Simulation summary

crystal	system	method	remark	result
HF2⁻-mediated Si–N bond breaking in the Si(NH2)2F-NHSiH3 cluster model of silicon nitride in water	1 further explicit water, etchant at 1 mol/L, associative path	DLPNO-CCSD(T)/CBS//B3LYP-D4 plus ωB97M-V/SMD solvation	this method missed its lab check; with so few waters the separated reactants lie too high, so the etchant seems too reactive	ΔG_RC relative to isolated reactants (T = 25 °C) 26.2 kJ/mol; relative Gibbs energy of TS1 (Si-F bond forming and H transfer, 25 °C, separated reactants taken as zero) 45.2 kJ/mol; ΔG of the first intermediate (adduct) vs. separated reactants at 25 °C 22.1 kJ/mol; second-intermediate free energy referenced to the free reactants (adduct, 25 °C) -12.5 kJ/mol; ΔG‡ for Si-F bond formation via TS3 measured from the separated reactants at 25 °C 33.6 kJ/mol; Gibbs energy ΔG at 25 °C of the third intermediate (an adduct) referenced to infinitely separated reactants -17.0 kJ/mol
removal of CO from gaseous PtCl2(CO)2 to leave PtCl2(CO)	-	ωB97M-V//ωB97X-D3(BJ)	not checked against measurements	BDE(0 K) 1.73 eV
low-density amorphous InGaZnO4 (4.75 g/cm³)	O atom (bonded to 1 In and 2 Ga; 3.30 Å from the defect) at interstitial H (charge -1; as H on metal; nearest metals In at 1.8 Å, Ga at 2.8 Å, In at 3.1 Å, In at 3.1 Å and Zn at 3.2 Å)	LAK on r2SCAN geometries	such values missed their lab check; a learned potential made the glass; usually not the lowest form at this charge	¹⁷O C_Q 4.66 MHz
the reaction MoO(NH2)(OH)* → MoO(NH)(OH)* + H* on Mo/N-terminated β-Mo2N(001)	-	r2SCAN+rVV10//rev-vdW-DF2	this method puts whole depositions too far uphill	ΔE of reaction with adsorbates at infinite separation 0.19 eV
gaseous SiH(thf)	name: hydrido(tetrahydrofuran)silicon	ωB97M-V//ωB97X-D3(BJ)	not checked against measurements	adiabatic IE 5.50 eV
bare RuAl(110)	surface Ru atom (bonded to 6 Al and 4 Ru, and to Cl of the adsorbate; 0.1 Å above the adsorbate-free surface's top heavy atom; one of 3 alike) beside reacted TaCl5 (split into Cl4Ta (on Al and Ru) and Cl (on Al and Ru)), coverage 1.00 per nm²	r2SCAN+rVV10	other products may be lower	smallest bond length d(Ru–Al) 2.57 Å; maximum Ru–Al bond length 2.64 Å; d_min(Ru–Ru) 2.86 Å; length of the longest ruthenium–ruthenium bond 3.04 Å; interatomic distance of the Ru-Cl bond (substrate to adsorbate) 2.48 Å
surface reaction SiH4* + Cl* → SiH3* + HCl* on the Si-terminated (112) surface of tetragonal WSi2	-	harmonic transition-state theory on RPBE//rev-vdW-DF2	-	lg(k_f/s⁻¹) at 200 °C, site-normalised, unit coverages -5.6; lg(k_f/s⁻¹) at 300 °C, site-normalised, unit coverages -2.6; lg(k_f/s⁻¹) at 400 °C, site-normalised, unit coverages -0.5; log10 of the backward rate constant in site⁻¹ s⁻¹ at 300 °C and unit coverages 3.0
CH2NH* dissociation to CHNH* + H* over ε-TaN(10-11) with N termination	-	RPBE//rev-vdW-DF2	not checked against measurements	ΔE of reaction with adsorbates at infinite separation -0.53 eV